Simulation summary

At the r2SCAN molecular dynamics level, the recoil ejection of CuN from the surface of initially clean Cu(111) with 6.1 N atoms added per nm² (kick along the outward normal to the group CuN as a whole with ligands that it shared with its neighbours, which has 5 Cu-Cu, 1 Cu-N and 3 N-Cu bonds to the surface and whose Cu is outermost, 0.66 nm² cell at 0 K, one trajectory after a recoil of 8.445 eV, the departing fragment being the kicked atoms with any ligands that hung on them, less any that have broken away) shows a rise of the departing fragment (at 12.96 fs) of 0.58 Å, a rise of the departing fragment (at 25.81 fs) of 1.07 Å, a rise of the departing fragment (at 40.36 fs) of 1.51 Å, a rise of the departing fragment (at 65.44 fs) of 2.04 Å, a rise of the departing fragment (at 96.31 fs) of 2.51 Å and a rise of the departing fragment (at 135.61 fs) of 3.02 Å. According to r2SCAN molecular dynamics, the recoil ejection of Hf from the surface of m-HfO2(-111) bearing 2.3 nm⁻² terminal and 2.3 nm⁻² bridging OH, then with Br substituted for OH at 0.8 nm⁻² (kick along the outward normal to the Hf atom, which has 6 Hf-O and 1 Hf-Br bonds to the surface and lies 2.12 Å below the highest atom, 1.31 nm² cell at 0 K, one trajectory after a recoil of 22.12 eV, the departing fragment being the kicked atoms with any ligands that hung on them, less any that have broken away) has a rise of the departing fragment (at 147.75 fs) of 3.50 Å, a rise of the departing fragment (at 203.33 fs) of 4.01 Å and a rise of the departing fragment (at 245.93 fs) of 4.51 Å. At the r2SCAN molecular dynamics level, the recoil ejection of Cl from the surface of initially clean Si(100)-p(2×2) (asymmetric dimers) with 8.5 Cl/nm² added (kick along the outward normal to the Cl atom, which has 1 Cl-Si bond to the surface and is outermost, 1.18 nm² cell at 0 K, one trajectory after a recoil of 4.509 eV, the departing fragment being the kicked atoms with any ligands that hung on them, less any that have broken away) (remark: may be off, as the trajectory didn't conserve energy well) shows a rise of the departing fragment (at 10.49 fs) of 0.50 Å, a rise of the departing fragment (at 23.27 fs) of 1.03 Å, a rise of the departing fragment (at 39.39 fs) of 1.53 Å, a rise of the departing fragment (at 105.2 fs) of 2.02 Å, a rise of the departing fragment (at 176.65 fs) of 2.52 Å and a rise of the departing fragment (at 243.97 fs) of 3.03 Å.